First-principles data

Within DFT-r2SCAN, Mg14MnVO16 (P4/mmm, #123) is found to have a velocity of the slowest spin waves of 2.2 km/s.
Within DFT-r2SCAN, Fe2TiO5 (Cmc21, #36) is found to have a velocity of the slowest spin waves of 5.6 km/s.
KRu4O8 (I4/m) was studied in DFT-r2SCAN, where its velocity of the slowest spin waves equals 30 km/s.
Within DFT-r2SCAN, Ca2Ir3 (Immm, #71) is found to have a velocity of the slowest spin waves of 17 km/s.
AgCuFeO4 (C2/m) was studied in DFT-r2SCAN, where its velocity of the slowest spin waves equals 9.9 km/s.
Ba2MnZrS5 (Cmc21, #36) was studied in DFT-r2SCAN, where its velocity of the slowest spin waves equals 0.27 km/s.
Within DFT-r2SCAN, VAu2 (Immm, #71) is found to have a velocity of the slowest spin waves of 27 km/s.
Mg14CoMnO16 (Pmmm) was studied in DFT-r2SCAN, where its velocity of the slowest spin waves equals 0.82 km/s.